{"formula": "a-Al2O3 with OH coverage of 7.2 nm⁻²", "case": "surface O atom (bonded to 3 Al; accepting an H bond from N; 2.5 Å below the adsorbate-free surface's top heavy atom) beside reacted ZrCp(NMe2)3 (turned into C11H24N3Zr (with H from the slab, on O)), coverage 0.45 per nm²", "xc": "r2SCAN ΔSCF on r2SCAN+rVV10 geometries", "remark": "its lab check passed, but had no case like this; one small patch, and a learned potential made the glass; the surface is metastable, as it has a lower form; other products may be lower", "core-level O 1s binding energy (from the vacuum level of the adsorbate-free surface, calibrated to one measured line) [eV]": 535.42, "core-level O 1s binding-energy shift (relative to the substrate's own line) [eV]": -0.61, "initial-state part of the O 1s shift (relative to the substrate's own line) [eV]": -0.42, "final-state (screening) part of the O 1s shift (relative to the substrate's own line) [eV]": -0.19}